Simulation summary

tetragonal Ca1 La1 Zn1 [I4mm] / hybrid DFT (HSE06) / calculated energy gap 0.00 eV